Computed values

Task: estimate the MACE-MPA-0 (machine-learned potential) result for the neutral Zn_Cr defect in CrIr₂Zn [P4/mmm, tetragonal] (32-atom cell, chemical potentials of the pure elements).
Answer: formation energy 0.8 eV